| Compound | Case | Theory | Remark | ⟨φ⟩_top − ⟨φ⟩_bottom (layer averages of the electrostatic potential at the atoms) [mV] |
|---|---|---|---|---|
| parallel-aligned GaS homobilayer with AbbA-BccB stacking order | with +4% biaxial strain applied, stacking notation starts at the bottom, capitals mark anions | rev-vdW-DF2 with spin-orbit coupling | not checked against measurements | -1.3 |
| 3R-like WSi2N4 homobilayer with the stacking sequence AbBcBbA BcCaCcB | P = 1 GPa along the layer normal, ABC notation starting at the bottom, uppercase for anion sites | HSE06 on r2SCAN+rVV10 geometries | not checked against measurements | 155.3 |
| a bilayer of PtSSe (Se-Pt-S from the bottom) on PtSSe (S-Pt-Se from the bottom) in AbC AcB stacking | sites lettered from the bottom, anions in capitals | rev-vdW-DF2 with spin-orbit coupling | not checked against measurements | 77.6 |